We ran optB88-vdW on a neutral vacancy on the phosphorus sublattice (V_P) (site 2 of 2) in Ga4P3As (space group No. 115) (32-atom simulation cell) (remark: doubtful) and found that its M_tot per cell is 0.001 Bohr magnetons and its maximum atom-resolved spin moment is 0.000 Bohr magnetons.
We ran revPBE on a palladium-on-cobalt substitution (Pd_Co) in B2 CoFe (Pd doping level: 25%) and found that its M_tot per cell is 17.52 Bohr magnetons and its maximum atom-resolved spin moment is 3.021 Bohr magnetons.
We ran WC on Co substituting for Au in LiAuO2 (space group C2/c) (25% Co) and found that its M_tot per cell is 2 Bohr magnetons and its maximum atom-resolved spin moment is 1.556 Bohr magnetons.
When a boron-on-germanium substitution (B_Ge) (site 1 of 2) in Ge3Si3N8 (space group No. 5) (1 out of 6) is calculated with PBE, the M_tot per cell is 1 Bohr magnetons and the maximum atom-resolved spin moment is 0.080 Bohr magnetons.
We ran PBE on a neutral N vacancy (site 1 of 5) in In2Ga3N5 (space group R3m) (30-atom cell) (remark: doubtful) and found that its M_tot per cell is 0.000 Bohr magnetons and its maximum atom-resolved spin moment is 0.000 Bohr magnetons.
We ran LDA on Cu substituting for Zn in rock-salt ZnO (space group Fm-3m) (1 in 16) (remark: doubtful) and found that its M_tot per cell is 0.000 Bohr magnetons and its maximum atom-resolved spin moment is 0.000 Bohr magnetons.
We ran PBEsol on In substituting for Zr in Ba2ZrSnO6 (space group P4/mmm) (1 in 4) (remark: doubtful) and found that its M_tot per cell is 0.321 Bohr magnetons and its maximum atom-resolved spin moment is 0.029 Bohr magnetons.
When a neutral H interstitial in SiO2 (space group Pna21) (24-atom cell) is calculated with r2SCAN, the M_tot per cell is 1 Bohr magnetons and the maximum atom-resolved spin moment is 0.380 Bohr magnetons.
We ran RPBE on a neutral vacancy on the yttrium sublattice (V_Y) in LaYAl2O6 (space group No. 155) (40-atom simulation cell) and found that its M_tot per cell is 2.995 Bohr magnetons and its maximum atom-resolved spin moment is 0.321 Bohr magnetons.
When an indium-on-tin substitution (In_Sn) (next to 4 Sn) in Sn2SiGe3 (space group No. 156) (1 out of 12) is calculated with PBE (remark: doubtful), the M_tot per cell is 0.365 Bohr magnetons and the maximum atom-resolved spin moment is 0.022 Bohr magnetons.
When a boron-on-carbon substitution (B_C) in K2PtC2 (space group No. 164) (B doping level: 8.33%) is calculated with r2SCAN (remark: doubtful), the M_tot per cell is 0.999 Bohr magnetons and the maximum atom-resolved spin moment is 0.276 Bohr magnetons.
When a sulfur-on-chlorine substitution (S_Cl) in beta-zirconium nitride chloride (1 out of 8) is calculated with PBE+D3(BJ), the M_tot per cell is 0.924 Bohr magnetons and the maximum atom-resolved spin moment is 0.194 Bohr magnetons.
When a silicon-on-phosphorus substitution (Si_P) in cristobalite-like boron phosphate (1 out of 5) is calculated with PBEsol, the M_tot per cell is 1 Bohr magnetons and the maximum atom-resolved spin moment is 0.119 Bohr magnetons.
We ran PBE on As substituting for S in Cs2Na2TeS (space group P4mm) (1 in 4) and found that its M_tot per cell is 1 Bohr magnetons and its maximum atom-resolved spin moment is 0.257 Bohr magnetons.
We ran r2SCAN on a neutral Ni-on-Zn antisite (6-fold site) in Ni3Zn2O8 (space group P63mc) (26-atom cell) and found that its M_tot per cell is 2.001 Bohr magnetons and its maximum atom-resolved spin moment is 1.425 Bohr magnetons.
We ran PBEsol on a neutral vacancy on the cadmium sublattice (V_Cd) (site 1 of 4) in Cd4S3Se (space group No. 156) (32-atom simulation cell) (remark: doubtful) and found that its M_tot per cell is 0.113 Bohr magnetons and its maximum atom-resolved spin moment is 0.033 Bohr magnetons.
We ran WC on Ca substituting for Y in scheelite-type YAsO4 (space group I41/a) (1 in 4) and found that its M_tot per cell is 0.997 Bohr magnetons and its maximum atom-resolved spin moment is 0.054 Bohr magnetons.
When Pb substituting for In (site 4 of 4) in In4GaP5 (space group Cm) (1 in 12) is calculated with optB88-vdW (remark: doubtful), the M_tot per cell is 0.284 Bohr magnetons and the maximum atom-resolved spin moment is 0.055 Bohr magnetons.
We ran PBE on a neutral vacancy on the aluminum sublattice (V_Al) (site 2 of 3) in alumina (Al2O3) (space group No. 148) (40-atom simulation cell) and found that its M_tot per cell is 3 Bohr magnetons and its maximum atom-resolved spin moment is 0.260 Bohr magnetons.
We ran PBE on a silver-on-cadmium substitution (Ag_Cd) in CdB2HfO6 (space group No. 148) (1 out of 4) and found that its M_tot per cell is 1 Bohr magnetons and its maximum atom-resolved spin moment is 0.424 Bohr magnetons.
We ran r2SCAN on a niobium-on-titanium substitution (Nb_Ti) in Ba4Ti2PtO10 (space group No. 64) (1 out of 4) and found that its M_tot per cell is 1 Bohr magnetons and its maximum atom-resolved spin moment is 0.420 Bohr magnetons.
When an arsenic-on-sulfur substitution (As_S) in Ga2SeS (space group No. 186) (biaxial ε∥ = -1.5% on (0001), doping level 1/8) is calculated with PW91 (remark: doubtful: the moment doesn't fit the electron count, so bands are partly filled on this k-mesh), the M_tot per cell is 0.556 Bohr magnetons and the maximum atom-resolved spin moment is 0.053 Bohr magnetons.
We ran PBEsol on Sn substituting for Sb in CsMnSb (space group P4/nmm) (1 in 8) (remark: doubtful) and found that its M_tot per cell is 0.003 Bohr magnetons and its maximum atom-resolved spin moment is 3.727 Bohr magnetons.
We ran r²SCAN+rVV10 on N substituting for S in Ca3GeS (space group Pnma) (12.5% N) (remark: doubtful: the moment doesn't fit the electron count, so bands are partly filled on this k-mesh) and found that its M_tot per cell is 0.736 Bohr magnetons and its maximum atom-resolved spin moment is 0.054 Bohr magnetons.